DFT results

According to LDA, BaSrZr2O6 in Imm2 has a conduction-band effective mass of 0.65 m₀.
According to EAM (force field), rhombohedral Mo4Ti3 in R-3m, #166 has a GH of 86.94 GPa, a polycrystalline Young's modulus (Hill) of 224.3 GPa, a C11 of 307.8 GPa, a C12 of 123.6 GPa, a C13 of 108.4 GPa and a C33 of 305.5 GPa.
At the PBEsol+DMFT level, tetragonal CoRbSe2 in I-4m2, #119 shows a largest local d moment surviving at long times in the paramagnet of 0.496 μB, an instantaneous d-shell moment (maximum over sites) of 1.589 μB and an effective mass enhancement of 1.456.
According to r²SCAN, tetragonal AsCoV in P4/nmm, #129 has an average DOS within approximately ±0.4 eV of the Fermi level of 1.029 states/eV per atom and a frequency of the highest optical mode at Γ in the computed cell of 323.9 cm^-1.
According to GFN1-xTB (tight binding), SnGe3Si6 in I-4m2 (-3% uniaxial strain along [110]) (remark: without LO-TO splitting) has a highest Γ-point phonon frequency of 468 cm^-1.
At the DD-r2SCANH level, trigonal Al3As6Ga2In in P3m1, #156 ((0001) in-plane biaxial strain of +1.5%) shows a calculated bandgap energy of 1.31 eV.
According to PET-MAD-S 1.6+D3(BJ) (machine-learned potential), chalcopyrite ZnSiP2 in I-42d has a formation enthalpy of -0.41 eV/atom. When it is measured, the formation enthalpy is -0.321 eV/atom.
At the HSE06 level, tetragonal ordered Mg0.5Cd0.5Sc4Zr in I4/mmm, #139 (+1.6% biaxial strain in (110), no Poisson relaxation) shows a calculated bandgap energy of 0.00 eV.